DFT results

We ran PET-OMat-S (machine-learned potential) on TaV2MoP4 in Pmm2 and found that its min. optical phonon freq. at Γ (imag. as negative) is 83.43 cm^-1.
When InOF in P21/c is calculated with r2SCAN, the min. optical phonon freq. at Γ (imag. as negative) is 67.20 cm^-1, the average high-frequency dielectric constant is 3.514 and the mean long-wavelength refractive index is 1.875.
When KSiH3 in P21/m is calculated with r2SCAN, the min. optical phonon freq. at Γ (imag. as negative) is 77.88 cm^-1.
We ran r2SCAN on Mn2N in P63/mmc (+1.2% biaxial strain in the (0001) plane) and found that its min. optical phonon freq. at Γ (imag. as negative) is 167.0 cm^-1.
When LiSrSb in P4/nmm is calculated with HISS+SOC, the min. optical phonon freq. at Γ (imag. as negative) is 75.61 cm^-1.
When InGa3P3Sb in P3m1 (on the lattice of InGa3As3Sb) is calculated with PET-MAD-S 1.6 (machine-learned potential), the min. optical phonon freq. at Γ (imag. as negative) is 50.86 cm^-1.
When HfAuCu4 in F-43m (+1% biaxial strain in the (001) plane) is calculated with PET-OMat-S (machine-learned potential), the min. optical phonon freq. at Γ (imag. as negative) is 92.60 cm^-1.
We ran r2SCAN on ordered Mg1.75Zn0.25Sn in P-43m and found that its min. optical phonon freq. at Γ (imag. as negative) is 51.59 cm^-1.